WO3 (space group P4/nmm) by GGA-PBE => modulus of rigidity (Hill average) 90.87 GPa, aggregate Young's modulus Y (VRH) 228.2 GPa, second-order elastic constant C11 333.0 GPa, second-order elastic constant C12 190.4 GPa, second-order elastic constant C13 83.68 GPa, second-order elastic constant C33 165.1 GPa
rhombohedral silver tantalum niobium oxide Ag2TaNbO6 (space group R3) by r2SCAN meta-GGA => modulus of rigidity (Hill average) 44.08 GPa, aggregate Young's modulus Y (VRH) 121.3 GPa, second-order elastic constant C11 241.2 GPa, second-order elastic constant C12 131.2 GPa, second-order elastic constant C13 118.6 GPa, second-order elastic constant C33 243.3 GPa
monoclinic Os-Ru-Al compound OsRuAl4 (space group C2/m) by PET-MAD-S 1.6+D3(BJ) (machine-learned potential) => modulus of rigidity (Hill average) 128.9 GPa, aggregate Young's modulus Y (VRH) 308.8 GPa, Voigt-Reuss-Hill Poisson ratio ν_VRH 0.197, longitudinal acoustic velocity (polycrystalline average) 6.489 km s⁻¹, polycrystalline shear wave velocity 3.985 km s⁻¹, Debye temperature (elastic) 548.5 K
cubic elemental lead (space group Fm-3m) by MACE-MPA-0 (machine-learned potential) => modulus of rigidity (Hill average) 9.87 GPa, aggregate Young's modulus Y (VRH) 27.40 GPa, second-order elastic constant C11 48.93 GPa, second-order elastic constant C12 36.86 GPa, second-order elastic constant C44 13.72 GPa, Voigt-Reuss-Hill Poisson ratio ν_VRH 0.388 [experiment: shear modulus = 5.4 GPa, Young's modulus = 16 GPa (fcc, 298 K), C11 = 46.6 GPa (fcc), C12 = 39 GPa (fcc), C44 = 14.4 GPa (fcc, single crystal, 298 K), Poisson's ratio = 0.45 (approximate)]
Ca3Ag3SbP2 (space group P-62m) by PET-MAD-S 1.6 (machine-learned potential) => modulus of rigidity (Hill average) 35.85 GPa, aggregate Young's modulus Y (VRH) 90.01 GPa, second-order elastic constant C11 108.1 GPa, second-order elastic constant C12 42.28 GPa, second-order elastic constant C13 35.78 GPa, second-order elastic constant C33 108.0 GPa
orthorhombic Ag-Cu-In compound Ag3Cu3In2 (space group Pmm2) by MACE-MPA-0 (machine-learned potential) (remark: doubtful: it relaxed to a cell whose proportions differ from the given one's by over 8%) => modulus of rigidity (Hill average) 13.47 GPa, aggregate Young's modulus Y (VRH) 37.39 GPa, Voigt-Reuss-Hill Poisson ratio ν_VRH 0.388
rock-salt cadmium monoxide by r2SCAN meta-GGA => modulus of rigidity (Hill average) 52.69 GPa, aggregate Young's modulus Y (VRH) 141.3 GPa, second-order elastic constant C11 222.5 GPa, second-order elastic constant C12 111.2 GPa, second-order elastic constant C44 50.81 GPa, Voigt-Reuss-Hill Poisson ratio ν_VRH 0.341
YNi2Rh3 (space group Cmmm) by SevenNet-l3i5 (machine-learned potential) => modulus of rigidity (Hill average) 61.46 GPa, aggregate Young's modulus Y (VRH) 164.9 GPa, Γ-point frequency of the computational cell's topmost phonon branch 283.0 cm-1, Voigt-Reuss-Hill Poisson ratio ν_VRH 0.342, longitudinal acoustic velocity (polycrystalline average) 5.359 km s⁻¹, polycrystalline shear wave velocity 2.630 km s⁻¹
InAl5As6 (space group P-3m1) by MACE-MPA-0 (machine-learned potential) => modulus of rigidity (Hill average) 28.10 GPa, aggregate Young's modulus Y (VRH) 74.85 GPa, second-order elastic constant C11 105.5 GPa, second-order elastic constant C12 55.47 GPa, second-order elastic constant C13 54.44 GPa, second-order elastic constant C33 131.1 GPa
orthorhombic As1 Ga2 In2 P3 (space group Amm2) by r2SCAN meta-GGA => modulus of rigidity (Hill average) 41.31 GPa, aggregate Young's modulus Y (VRH) 104.7 GPa, Voigt-Reuss-Hill Poisson ratio ν_VRH 0.267, empirical Vickers hardness estimate 6.238 GPa, longitudinal acoustic velocity (polycrystalline average) 5.245 km s⁻¹, polycrystalline shear wave velocity 2.958 km s⁻¹
orthorhombic K-Ag-Bi compound K2AgBi (space group Cmcm) by SevenNet-0 (machine-learned potential) => modulus of rigidity (Hill average) 5.49 GPa, aggregate Young's modulus Y (VRH) 14.35 GPa, Voigt-Reuss-Hill Poisson ratio ν_VRH 0.307
tetragonal barium calcium palladium arsenide BaCaPd4As4 (space group I4/mmm) by MACE-MPA-0 (machine-learned potential) => modulus of rigidity (Hill average) 24.83 GPa, aggregate Young's modulus Y (VRH) 63.67 GPa, Γ-point frequency of the computational cell's topmost phonon branch 179.2 cm-1, energy of mixing ΔE_mix (reference states: BaPd2As2 and CaPd2As2, both in space group P4/mmm) 18.62 meV per atom, Voigt-Reuss-Hill Poisson ratio ν_VRH 0.282, longitudinal acoustic velocity (polycrystalline average) 3.365 km s⁻¹
orthorhombic W-Mo compound WMo3 (space group Cmme) by PET-OMat-S (machine-learned potential) => modulus of rigidity (Hill average) 118.3 GPa, aggregate Young's modulus Y (VRH) 307.8 GPa
orthorhombic Ba2 Ca1 O12 Sr1 Ti4 (space group Imm2) by rigid-ion Morse (force field) (remark: doubtful) => modulus of rigidity (Hill average) 90.32 GPa, aggregate Young's modulus Y (VRH) 229.5 GPa, Γ-point frequency of the computational cell's topmost phonon branch 831.5 cm-1, Voigt-Reuss-Hill Poisson ratio ν_VRH 0.271, longitudinal acoustic velocity (polycrystalline average) 7.352 km s⁻¹, polycrystalline shear wave velocity 4.124 km s⁻¹
Zr2SnPtS8 (space group C2/m) by PET-MAD-S 1.6 (machine-learned potential) => modulus of rigidity (Hill average) 25.68 GPa, aggregate Young's modulus Y (VRH) 64.54 GPa, Γ-point frequency of the computational cell's topmost phonon branch 348.9 cm-1
monoclinic aluminum indium gallium nitride AlIn4GaN6 (space group Cm) by PET-MAD-S 1.6 (machine-learned potential) => modulus of rigidity (Hill average) 73.61 GPa, aggregate Young's modulus Y (VRH) 191.1 GPa, Γ-point frequency of the computational cell's topmost phonon branch 674.2 cm-1, energy of mixing ΔE_mix (reference states: Al5GaN6 and In5GaN6, both in space group P31m) 3.225 meV per atom, Voigt-Reuss-Hill Poisson ratio ν_VRH 0.298, empirical Vickers hardness estimate 11.12 GPa